Computed values

rhombohedral ScInN$_2$ (R$\bar{3}$m, no. 166) (-3% uniaxial strain parallel to [0001]) was studied in DFT-PBEsol, where its lowest optical phonon at the zone centre (negative if imaginary) equals 146.5 cm⁻¹ and its mean electronic relative permittivity equals 9.070.

Within MACE-MPA-0 (machine-learned potential), tetragonal BaSrPb$_2$O$_6$ (P4mm, no. 99) is found to have a lowest optical phonon at the zone centre (negative if imaginary) of -74.09 cm⁻¹.

Within EAM (force field), trigonal Al$_2$Cu (P$\bar{3}$m1, no. 164) (-1% (0001) biaxial strain) is found to have a lowest optical phonon at the zone centre (negative if imaginary) of 135.4 cm⁻¹.

Within DFT-PBE, monoclinic PbCdTe$_2$ (C2/m, no. 12) is found to have a lowest optical phonon at the zone centre (negative if imaginary) of 40.42 cm⁻¹.

Within PET-OMat-S (machine-learned potential), trigonal HfZrNbN$_3$ (P$\bar{3}$m1, no. 164) is found to have a lowest optical phonon at the zone centre (negative if imaginary) of 70.65 cm⁻¹.

Within PET-OMat-S (machine-learned potential), orthorhombic YIn$_2$AlN$_4$ (Pmm2, no. 25) is found to have a lowest optical phonon at the zone centre (negative if imaginary) of -255.8 cm⁻¹.

tetragonal PbTi$_2$HfO$_6$ (P4/mmm, no. 123) was studied in DFT-PBE, where its lowest optical phonon at the zone centre (negative if imaginary) equals -201.4 cm⁻¹.

orthorhombic ZrSiO$_4$ (zirconium orthosilicate) (Cmmm, no. 65) (6 GPa) was studied in rigid-ion Morse (force field), where its lowest optical phonon at the zone centre (negative if imaginary) equals -248.6 cm⁻¹.

hexagonal Ca$_3$ZrCAs$_2$ (P$\bar{6}$m2, no. 187) was studied in MACE-MPA-0 (machine-learned potential), where its lowest optical phonon at the zone centre (negative if imaginary) equals 55.81 cm⁻¹.

wurtzite cuprous chloride ((0001) in-plane biaxial strain of +3%, no out-of-plane cell relaxation) was studied in PET-OMat-S (machine-learned potential), where its lowest optical phonon at the zone centre (negative if imaginary) equals 34.97 cm⁻¹.

Within EAM (force field), monoclinic Fe$_7$Co$_4$Ni$_3$ (Pm, no. 6) is found to have a lowest optical phonon at the zone centre (negative if imaginary) of 107.6 cm⁻¹.

Within PET-OMAD-S (machine-learned potential), cubic LiGa (Fd$\bar{3}$m, no. 227) is found to have a lowest optical phonon at the zone centre (negative if imaginary) of 171.1 cm⁻¹.

trigonal Mg$_2$ZnO$_3$ (P$\bar{3}$m1, no. 164) was studied in SevenNet-0 (machine-learned potential), where its lowest optical phonon at the zone centre (negative if imaginary) equals 133.1 cm⁻¹.

Within MACE-MPA-0 (machine-learned potential), wurtzite indium(III) antimonide (P6$_3$mc, no. 186) is found to have a lowest optical phonon at the zone centre (negative if imaginary) of 35.34 cm⁻¹.

TiMoN (I-4m2) was studied in PET-OMAD-S (machine-learned potential), where its lowest optical phonon at the zone centre (negative if imaginary) equals 183.5 cm⁻¹.

monoclinic ZrTi$_2$PtSi$_4$ (Pm, no. 6) was studied in PET-OMat-S (machine-learned potential), where its lowest optical phonon at the zone centre (negative if imaginary) equals 58.38 cm⁻¹.

Within Tersoff (force field), rhombohedral SiGe (R$\bar{3}$m, no. 166) ((11$\bar{2}$0) in-plane biaxial strain of -1.5%, no out-of-plane cell relaxation) is found to have a lowest optical phonon at the zone centre (negative if imaginary) of 123.4 cm⁻¹.

Cd3ZnS4 (P-43m) was studied in DFT (LDA), where its lowest optical phonon at the zone centre (negative if imaginary) equals 55.95 cm⁻¹.

A two-dimensional structure of NbSe$_2$ (niobium(IV) selenide) (biaxial in-plane strain ε = +2.4%) was studied in GFN1-xTB (tight binding), where its lowest optical phonon at the zone centre (negative if imaginary) equals 105.7 cm⁻¹.

zinc-blende InP (F-43m) (+3% biaxial strain in the (001) plane, other dimensions held) was studied in CHGNet 0.3.0 (machine-learned potential), where its lowest optical phonon at the zone centre (negative if imaginary) equals 182.7 cm⁻¹.

rhombohedral HfWCSi (R3m, no. 160) was studied in PET-OMat-S (machine-learned potential), where its lowest optical phonon at the zone centre (negative if imaginary) equals 115.7 cm⁻¹.

monoclinic InB$_3$O$_6$ (C2, no. 5) (in the unit cell of BiB$_3$O$_6$) was studied in MACE-MPA-0 (machine-learned potential), where its lowest optical phonon at the zone centre (negative if imaginary) equals 132.3 cm⁻¹.

Within DFT-PBEsol, hexagonal SrPtSb (P$\bar{6}$m2, no. 187) (+0.75% (0001) biaxial strain) is found to have a lowest optical phonon at the zone centre (negative if imaginary) of 77.08 cm⁻¹.

Within DFT-PBEsol, trigonal LiInSe$_2$ (LISe) (P3m1, no. 156) is found to have a lowest optical phonon at the zone centre (negative if imaginary) of 38.59 cm⁻¹.